gaseous MeOCH2CH2OMe, name: 1,2-dimethoxyethane by binary-encounter-Bethe (BEB) theory on Hartree-Fock orbitals with an ωB97M-V threshold (remark: not checked against measurements) -> 10 eV total electron ionisation (EI) cross-section 0.0114 Å², 12 eV total electron ionisation (EI) cross-section 0.238 Å², 15 eV total electron ionisation (EI) cross-section 1.08 Å²
gaseous GeCl3(OPh), name: trichloro(phenoxy)germane by G0W0@ωB97X-D3(BJ)//ωB97X-D3(BJ) -> electron binding energy of occupied level 7, numbered downward from the highest with degenerate levels taken together 12.8 eV, electron binding energy of occupied level 8, numbered downward from the highest with degenerate levels taken together 12.8 eV, electron binding energy of occupied level 9, numbered downward from the highest with degenerate levels taken together 13.0 eV, electron binding energy of occupied level 10, numbered downward from the highest with degenerate levels taken together 13.0 eV, electron binding energy of occupied level 11, numbered downward from the highest with degenerate levels taken together 14.2 eV, electron binding energy of occupied level 12, numbered downward from the highest with degenerate levels taken together 14.6 eV
Mg/Zr co-substituted AlN in the layered hexagonal phase, kept flat, with cation-site fractions of 16.7% and 16.7%, respectively, lattice-matched in plane to wurtzite (0001), biaxially strained by -1%, one SQS supercell (Al32Mg8Zr8N48) by DFT-PBEsol (remark: not checked against measurements) -> a 3.218 Å, unit-cell edge c 4.576 Å
H loss from SiH2I2* to give SiHI2* and H* on the Si-terminated (110) facet of Mo3Si already carrying 5.9 I adatoms per nm², lateral cell area: 1.35 nm² by harmonic transition-state theory on RPBE//rev-vdW-DF2 (remark: the layer rearranges into a higher form than its reference, and a lower one may exist; the reactant is unbound in this method, so this means little) -> decadic logarithm of the forward rate coefficient in s⁻¹ at 200 °C -9.6, decadic logarithm of the forward rate coefficient in s⁻¹ at 300 °C -5.9, decadic logarithm of the forward rate coefficient in s⁻¹ at 400 °C -3.2
AlAs (F-43m), substitutional As on the Al site at the Al core of the undissociated 60° dislocation, Burgers vector 1/2⟨110⟩, line along ⟨110⟩, glide plane (111), core structure: glide set, with a 5/7 ring and a single period, one defect per 16.1 Å of line by HSE06 on r2SCAN geometries (remark: not checked against measurements) -> most stable charge state at the dislocation core with the Fermi level at mid-gap 0.00 e, most stable charge state in the bulk with the Fermi level at mid-gap 1 e, (0/-2) transition level above the bulk valence band maximum for the defect at the dislocation core 1.34 eV, charge transition level ε(+2/+1) in the bulk, relative to the VBM 0.69 eV, charge transition level ε(+1/0) in the bulk, relative to the VBM 1.13 eV
rutile O2Ti, substitutional Os on the Ti site, charge +2, spin 1, about C2h symmetry, nucleus: Os with 6 O at 1.87 to 1.95 Å, part of the defect and with the most spin by DD-PBE0 on HSE06 geometries (remark: transition-metal guests' couplings missed their lab check; the orbital term is left out, and may be large; the isotropic part lacks core polarization) -> axial part b of the ¹⁸⁹Os hyperfine interaction (A∥ = a_iso + 2b) 37.0 MHz
amorphous In-Zn oxide (In:Zn = 1:1), O atom (neighbours Zn at 1.92 Å (which has 3 O), In at 2.21 Å (6 O), In at 2.22 Å (5 O), In at 2.48 Å (4 O); 2.47 Å from the defect) at an O vacancy holding one H (charge +1; as H on metal; the missing O was bonded to 1 In and 2 Zn; nearest metals Zn at 1.8 Å, In at 2.1 Å, Zn at 2.4 Å, Zn at 3.4 Å and Zn at 3.5 Å) by HSE06 on r2SCAN geometries (remark: such values missed their lab check; a learned potential made the glass; the structure isn't a minimum in HSE06) -> ¹⁷O quadrupole coupling constant (C_Q) -3.09 MHz, electric-field-gradient (EFG) asymmetry η 0.36
bare NiAl(110), ordered monolayer of the alkyne C10H18 (R-C≡CH → RCC* + ½ H2, R = octyl), 3.46 molecules per nm², 2 per cell by BEEF-vdW on rev-vdW-DF2 geometries (remark: this kind of calculation missed its lab check; such changes were mostly too negative) -> ΔWF upon coating -1.33 eV
amorphous gallium zinc oxide with an atomic Ga:Zn ratio of 1:1, O atom (bonded to 2 Ga and 2 Zn; 2.51 Å from the defect) at interstitial H (charge -1; as H on metal; nearest metals Zn at 1.7 Å, Ga at 1.8 Å, Zn at 2.6 Å, Ga at 2.7 Å and Zn at 2.7 Å) by DFT (r2SCAN) (remark: such values missed their lab check; a learned potential made the glass; usually not the lowest form at this charge) -> ¹⁷O quadrupole coupling constant (C_Q) 3.21 MHz, electric-field-gradient (EFG) asymmetry η 0.62
zinc-blende InP (F-43m), Pt interstitial, charge state q = 0 by DFT (r2SCAN) (remark: rough, as an atom is too loosely held to be harmonic) -> Pt–P bond-stretching stiffness for each of the 2 P atoms closest to Pt 5.5 eV/Å², Pt–In stretching force constant for the nearest In atom 8.2 eV/Å², Pt–P stretching force constant for the 3rd nearest P atom -0.1 eV/Å², k_stretch(Pt–In) for the 2nd–3rd closest In atoms to Pt 3.0 eV/Å²
non-crystalline TiSi2O6, reaction Ti-O + NH3 → Ti-NH2 + H-O of one molecule with one Ti-O bond, at one 1.82 Å bond picked for a low transition state, with the attacked Ti bonded to 6 O, and the leaving O to 1 Si and 1 Ti at an angle of 140° to the bond, at the transition state by r2SCAN+rVV10 (remark: a learned potential made the glass; other bonds change too; the attacked bond doesn't fully break) -> imaginary-mode wavenumber with the rest of the host held rigid 440 cm⁻¹, Ti(attacked)–O(leaving) distance 2.05 Å, separation between the Ti under attack and the incoming molecule's N 2.28 Å, N(molecule)–H(transferred) distance 1.51 Å, O(leaving)–H(transferred) distance 1.08 Å
rutile GeO2 (P42/mnm), Sc on Ge's site, net spin 1 μB at charge 0 and 0 μB at charge -1 by DD-r2SCAN (remark: the carrier changes its orbital on the way; such barriers missed their lab check, and real ones can be far lower) -> E_b,n (classical, CC diagram, q = 0 before capture) 1.18 eV